amorphous phase of In-Ga-Zn-O with 1:1:4 cation stoichiometry, O atom (neighbours Zn at 1.93 Å (which has 4 O), Zn at 1.94 Å (4 O), Zn at 1.94 Å (4 O), In at 2.16 Å (6 O)), pristine structure from quench run 2, 1 eV line broadening, absolute energy scale set by the measured peak of ZnO by r²SCAN with a full core hole (remark: not checked against measurements; a learned potential made the glass) → peak cross-section of the O K-edge absorption (1st of 4 peaks) 0.84 Mb, peak cross-section of the O K-edge absorption (2nd of 4 peaks) 0.84 Mb, peak cross-section of the O K-edge absorption (3rd of 4 peaks) 0.84 Mb, peak cross-section of the O K-edge absorption (4th of 4 peaks) 0.58 Mb
rutile TiO$_2$ with 4 Al_Ti and 2 V_O per 8-f.u. cell, lowest-energy configuration found, zero stress, space group P1 by HSE06 on r²SCAN+rVV10 geometries (remark: not checked against measurements; the rutile cell is probably only metastable) → theoretical band gap 4.1 eV
W in place of one Rh atom 4.0 Å below the Rh(110) surface by rev-vdW-DF2 (remark: this method missed its lab check on pure metals) → substitution energy (W taken from solid W, Rh returned to solid Rh) -1.20 eV, segregation energy (from the like site 5.2 Å deep, negative if this site is favored) -0.10 eV
alpha-quartz SiO2 (space group P3221), interstitial H, charge 0, spin 1/2, about C2 symmetry, nucleus: O with 2 Si at 1.61 to 1.62 Å, 2.42 Å from the atom with the most spin, mean of 2 alike by r²SCAN on HSE06 geometries (remark: this charge is never the stable one; in a test radical the isotropic part was over 25% off the all-electron value) → isotropic ¹⁷O hyperfine coupling a -10.5 MHz, axial ¹⁷O hyperfine coupling b (A∥ = a + 2b) -5.24 MHz
thiophene adsorbed on Si(100)-(2×1), with one Cl on each dimer atom, non-dissociative adsorption, θ = 0.85 nm⁻² by r²SCAN+rVV10 → net Bader charge on the adsorbate 0.02 e, vacuum level shift on adsorption -0.02 eV
CH$_2$NH* → CHNH* + H* on Mo(321) by RPBE//rev-vdW-DF2 → activation barrier from the adsorbed reactant 0.47 eV, energy of the transition state relative to the gas-phase reactant -1.38 eV
glassy InGaZnO$_4$, In atom (bonded to 5 O at 2.07 to 2.18 Å), quenched sample no. 2, free of defects by LAK on r²SCAN geometries (remark: such values missed their lab check, which had only other elements; a learned potential made the glass) → quadrupole coupling C_Q of ¹¹⁵In -157 MHz
perovskite modification of LaScO$_3$, epitaxial (110) film, in-plane biaxial strain of -2%, orthorhombic Pnma by r²SCAN+rVV10 (remark: not checked against measurements) → mean bond length of La 2.513 Å, shortest bond of La 2.363 Å, effective coordination number of La 6.9, largest displacement of La from its ideal site 0.29 Å, mean bond length of Sc 2.087 Å, shortest bond of Sc 2.064 Å
pristine α-Al$_2$O$_3$(0001), Cl atom (bonded to Al, and to Al of the surface; one of 3 alike) of intact adsorbed AlCl3, coverage 0.73 × 10¹⁴ cm⁻² by r²SCAN ΔSCF on r²SCAN+rVV10 geometries (remark: its lab check passed, but had no case like this) → core-level Cl 2p3/2 binding energy (from the vacuum level of the adsorbate-free surface, calibrated to one measured line) 204.99 eV
bare C54-TiSi2(001), reaction Hf(NMe2)4 → C8H23HfN4* + H* (by C-H scission; Hf(NMe2)4 = tetrakis(dimethylamido)hafnium) at a full inhibitor layer of butanal (bound by butanal → C4H7O* + H*; 3.8 per nm²), less one molecule per cell,, 1.57 nm² cell, gas at 10 Pa by transition-state theory on r²SCAN+rVV10 (remark: not checked against measurements; the inhibitors move aside, over an unknown barrier; the slab has a lower form; with estimated vibrations) → Arrhenius activation energy of the reaction from the adsorbed state (250 °C) 1.34 eV, log10 of the prefactor of the reaction from the adsorbed state in s⁻¹ (250 °C) 8.1, log10 of the rate constant of the reaction from the adsorbed state in s⁻¹ (250 °C) -4.8, log10 of the reaction probability per collision (250 °C) -14.1
gas-phase dissociation Y(EtCp)2 → Y(EtCp) + EtCp by PBE0-D3(BJ)//ωB97X-D3(BJ) (remark: not checked against measurements; a ground state's spin is unsure) → bond dissociation energy at 0 K 4.21 eV
amorphous phase of In-Ga-Zn-O with 4:1:1 cation stoichiometry, O atom (bonded to 2 In and 1 Ga; to 2 In, 1 Ga and 1 Zn without the defect; 3.39 Å from the defect) at an O vacancy holding one H (charge +1; as H on metal; the missing O was bonded to 3 In and 1 Ga; nearest metals In at 2.2 Å, In at 2.3 Å, Zn at 2.8 Å, In at 2.8 Å and Ga at 3.3 Å) by HSE06 on r²SCAN geometries (remark: such values missed their lab check; a learned potential made the glass) → quadrupole coupling C_Q of ¹⁷O 4.36 MHz
HfO$_2$ (T phase, P42/nmc symmetry), epitaxially strained to the (101) plane of the polar phase at -1% biaxial strain, in its own lowest-energy orientation by r²SCAN+rVV10 (remark: not checked against measurements) → shortest edge of the pseudocubic cell 4.968 Å, middle edge of the pseudocubic cell 5.063 Å, longest edge of the pseudocubic cell 5.186 Å
gaseous HfCl3(StBu), name: (tert-butanethiolato)trichlorohafnium by ωB97X-D3(BJ) → Hirshfeld charge on the Hf atom 0.59 e, least positive Hirshfeld charge on one Cl atom -0.19 e, most positive Hirshfeld charge on one Cl atom -0.17 e, Hirshfeld charge on the tert-butanethiolato ligand -0.05 e
bare Ir(111), reaction C5H5* → C5H4* + H* (ligand's decomposition on a metal; following CpH → C5H5* + H), 1.02 nm² cell by r²SCAN+rVV10 → C-H distance at the transition state (a bond that the reaction breaks) 1.56 Å, lower bound on the transition state's imaginary frequency 946 cm-1
wz-AlN with a cation-site Yb concentration of 33.3%, σ = 0, single SQS configuration, Al$_{32}$Yb$_{16}$N$_{48}$ by DFT (r2SCAN) → static permittivity perpendicular to c (at fixed strain) 9.47, static permittivity along c (at fixed strain) 12.50
gas-phase reaction Ti(OtBu)4 + SiH4 → TiH(OtBu)3 + SiH3(OtBu) by PBE0-D3(BJ) (remark: not checked against measurements) → reaction enthalpy at 298 K 77.8 kJ/mol, reaction entropy at 298 K and 1 bar 37 J/(mol K)
gaseous AlMe(NH2), name: amido(methyl)aluminium by binary-encounter-Bethe (BEB) theory on Hartree-Fock orbitals with an ωB97M-V threshold (remark: not checked against measurements) → total electron-impact ionization cross section at 50 eV 8.86 Å², total electron-impact ionization cross section at 70 eV 9.06 Å², total electron-impact ionization cross section at 100 eV 8.57 Å², total electron-impact ionization cross section at 200 eV 6.54 Å², total electron-impact ionization cross section at 500 eV 3.73 Å², total electron-impact ionization cross section at 1000 eV 2.24 Å²
clean Ru(0001), F atom (bonded to 3 Ru of the surface; one of 3 alike) of reacted SF6 (split into F3S (on Ru) and 3 × F (on Ru)), coverage 0.99 × 10¹⁴ cm⁻² by RPBE ΔSCF on r²SCAN+rVV10 geometries (remark: its lab check passed, but had no case like this; other products may be lower) → core-level F 1s binding energy (from the Fermi level, calibrated to one measured line) 683.15 eV
single W atom on free-standing monolayer 1H-MoS$_2$ with a V_MoS6 vacancy complex (one Mo and its six S neighbours missing) by RPBE on r²SCAN+rVV10 geometries (remark: not checked against measurements; the empty opening is metastable; a trap on the path costs more to leave; assumes that the spin changes freely; leaving the opening costs more) → barrier to pass through the sheet from where it lands 0.40 eV
the aqueous oxidation of the Si-H bond of SiH(GeH3)F-H (a cluster model of SiGe) by peracetic acid, 3 further explicit waters, etchant at 1 mol/L, multistep oxidation by ωB97M-V/SMD//B3LYP-D4 (remark: this method missed its lab check) → Gibbs energy barrier at 25 °C (largest rise from the reactants or any minimum reached first) 90.4 kJ/mol, log10 of the Eyring rate per bond in s⁻¹ (25 °C, 1 mol/L of etchant) -3.0, log10 of the second-order Eyring rate constant per bond in L mol⁻¹ s⁻¹ (25 °C, dilute limit) -3.0
gas-phase ion-pair formation e⁻ + ZnMe2 → ZnMe⁺ + CH3⁻ + e⁻ by r²SCAN-D4//ωB97X-D3(BJ) (remark: not checked against measurements) → thermochemical threshold energy at 0 K 10.51 eV
free-standing (01-11) film of 2 cation layers cut from hexagonal (P-3m1) La2O3, indices in the a, b, c = 3.9, 3.9, 6.1 Å setting, adsorbate-free by HSE06 on r²SCAN+rVV10 geometries (remark: this method missed its lab check; the k-mesh can miss a band edge) → ionisation energy (from the bulk band edge, mean of both faces) 5.84 eV
amorphous Si3N4 with 4.3 NH2 and 4.3 NH per nm², reaction N-H* + MoCp2H2 → N-MoH2(C5H5)* + CpH (MoCp2H2 = bis(cyclopentadienyl)dihydridomolybdenum) at a full inhibitor layer of acetylacetone (enol) (bound by Hacac + NH2* → C5H7O2* + NH3; 3.4 per nm²), less one molecule per cell,, 1.16 nm² cell, gas at 10 Pa by transition-state theory on optB88-vdW//r²SCAN+rVV10 (remark: not checked against measurements; a spectator ligand has slipped on or left its metal; its edge-sharing tetrahedra may be unusually reactive; one patch of a glass that a learned potential made; the slab has a lower form; with estimated vibrations) → log10 of the net rate per site in s⁻¹, ignoring competing reactions (150 °C) -27.6, log10 of the net rate per site in s⁻¹, ignoring competing reactions (250 °C) -22.6, log10 of the net rate per site in s⁻¹, ignoring competing reactions (350 °C) -19.2